First-principles data

| formula | space group | system | theory | remark | ε_s |
|---|---|---|---|---|---|
| MgZnGeS4 | #82 | +2.4% strain along [110], no Poisson relaxation | r2SCAN | - | 8.0 |
| AlPS3Se | #1 | biaxially strained by +1.6% in the (001) plane | r2SCAN | - | 7.2 |
| Ga3BP4 | R3m | +1% uniaxial strain along [0001] | r2SCAN | doubtful | 11.1 |
| Au2SiS3 | #9 | - | r2SCAN | - | 9.4 |
| SrCaF2Br2 | P-1 | - | PBEsol | - | 6.7 |
| SrBiPO6 | P312 | on the lattice of BaBiPO6 | PBEsol | - | 15.4 |
| MgCdZn2Te4 | #82 | - | PBEsol | - | 10.6 |
| ZnCd2C3N6 | C2/m | +2% biaxial strain in the (010) plane | PBEsol | - | 18.6 |
| lithium hexahydridoplatinate(IV) | #225 | - | PBEsol | - | 10.9 |
| Ba2HgO2Br2 | #12 | uniaxial strain ∥ [001]: +1.2% | r²SCAN+D4 | - | 9.6 |
| GaAl5PAs5 | #156 | biaxially strained by +1.2% in the (0001) plane | r2SCAN | - | 10.7 |
| NaLaSe2 | #166 | - | r²SCAN+D3(BJ) | - | 13.4 |
| CdZn5STe5 | #8 | - | PBEsol | doubtful | 11.3 |
| Ra2AsI | #166 | - | r2SCAN | - | 11.9 |
| MgPbHg2S4 | #121 | - | PBEsol | - | 15.0 |
| LuTi2TaO8 | I-4m2 | - | PBEsol | - | 21.0 |